Simulation summary

Q: What does r2SCAN+rVV10 give for one N2 molecule in amorphous Y2O3 (at one cell's bottleneck, in a ring of 4 Y and 4 O atoms, centred 1.6 Å from the nearest atom of the undisturbed glass, closest contact N to O 2.19 Å, at the transition state) (remark: a learned potential made the glass; bonds of the glass change; the gas is partly an ion, which semilocal DFT favours; a lower path may be missing)?
A: The maximum guest harmonic frequency in the frozen-host approximation is 2150 cm^-1, the rigid-host harmonic frequency ω of guest mode 2 (in descending order of frequency) is 470 cm^-1, the 3rd highest harmonic frequency of the guest (host atoms fixed) is 440 cm^-1, the 4th highest harmonic eigenfrequency of the guest with the glass immobilised is 270 cm^-1 and the 5th highest harmonic eigenfrequency of the guest with the glass immobilised is 220 cm^-1.

Q: What does r2SCAN+rVV10 give for one H2 molecule in amorphous HfAl2O5 (at one cell's bottleneck, in a ring of 4 Al, 2 Hf and 6 O atoms, centred 1.5 Å from the nearest atom of the undisturbed glass, closest contact H to O 2.08 Å, at the transition state) (remark: a learned potential made the glass; for the intact gas, which may also react with the glass)?
A: The maximum guest harmonic frequency in the frozen-host approximation is 4410 cm^-1, the rigid-host harmonic frequency ω of guest mode 2 (in descending order of frequency) is 1050 cm^-1, the 3rd highest harmonic frequency of the guest (host atoms fixed) is 570 cm^-1, the 4th highest harmonic eigenfrequency of the guest with the glass immobilised is 540 cm^-1 and the 5th highest harmonic eigenfrequency of the guest with the glass immobilised is 380 cm^-1.

Task: estimate the r2SCAN+rVV10 result for one He atom in amorphous CaMgSi2O6 (at one cell's lowest site, centred 2.9 Å from the nearest atom of the undisturbed glass, closest contact He to O 2.91 Å, at rest) (remark: a learned potential made the glass).
Answer: maximum guest harmonic frequency in the frozen-host approximation 140 cm^-1 and rigid-host harmonic frequency ω of guest mode 2 (in descending order of frequency) 80 cm^-1